PBEsol gives a neutral vacancy on the Sc sublattice (VSc) (site 3 of 3) in YScN$_2$ (#5) (36-atom cell, μ$_i$ = μ$_i$(pure element)) a formation energy of 8.89 eV.

PET-OMat-S (machine-learned potential) predicts that a neutral Ba vacancy in BaPd3Ga2 (P6/mmm) (36-atom cell, from the pure elements) has a formation energy of 1.83 eV.